compound	space group	case	functional	remark	result	observed
Sc2In	P63/mmc	-	PET-MAD-S 1.6 (machine-learned potential)	-	mean atomic volume 23.1 A^3/atom	-
1T-NbS₂	-	-	PBE+D3(BJ)	-	bulk modulus K 52 GPa	NbS2 (phase not stated): bulk modulus = 57 GPa
V₆CN₅	P2/m	+2% biaxial strain in the (001) plane	SCAN	-	average DOS within approximately ±0.4 eV of the Fermi level 0.808 states/eV per atom	-
Ge2S3Se	P3m1	on the lattice of Ti2S3Se	rev-vdW-DF2	-	average nearest-neighbor distance 2.440 angstrom; average nearest-neighbor distance at the 6-coordinate Ge site 2.450 angstrom	-
zincblende SiGe	-	+0.5% biaxial strain in the (001) plane	PBEsol	-	mean atomic volume 21.4 A^3/atom	-
K2TaNbO6	Pmm2	-	MACE-MPA-0 (machine-learned potential)	-	mean atomic volume 13.4 A^3/atom	-
MnTe	I-4m2	-	r2SCAN	-	total magnetic moment per atom 0.00 μB per atom	-
MnTaB₄	Pmmm	-	LDA (VWN)	-	total magnetic moment per atom 0.00 μB per atom	-
HgPbAsBr	R3m	on the lattice of CdHgAsBr	WC	-	calculated band gap Eg 0.00 eV	-
Co₂NiTiSi₂	P2₁/c	+2.4% shear strain between [100] and [010]	PBEsol	-	average DOS within approximately ±0.4 eV of the Fermi level 0.749 states/eV per atom; strain energy per atom 2.044 meV atom⁻¹; τ 2.284 GPa	-
Hg₆SeS₂Te₃	P31m	-	Stillinger-Weber (force field)	without LO-TO splitting	top zone-centre optical mode 325 cm^-1	-
SnSe	-	two-dimensional structure, -2% biaxial strain in its plane	PBE	-	average nearest-neighbor distance 2.731 angstrom; z_max − z_min of the atomic positions 2.788 angstrom; shortest bond length from Se to its first coordination sphere 2.731 angstrom	-
Mg₂AsH	P4/mmm	-	PBE	-	C33 145.6 GPa; C44 24.51 GPa; isotropic Poisson ratio (VRH) 0.226; longitudinal sound velocity vl (polycrystalline) 5.996 km/s; transverse wave speed cT in a polycrystalline solid 3.567 km/s; Debye temperature ΘD from the average sound velocity 458.3 K	-
Sr2ZrTiO6	I4/m	-	PBE+U	doubtful: it includes the strain energy of another functional's geometry	energy relative to the Pmm2 phase -31.37 meV atom⁻¹	-
AlScInLuO₆	R3	-	WC	-	directionally averaged hole effective mass (harmonic mean) 1.931 m_e	-
Cu₅Ni	P4/mmm	-	MACE-MPA-0 (machine-learned potential)	-	ΔEf 0.00 eV atom⁻¹	-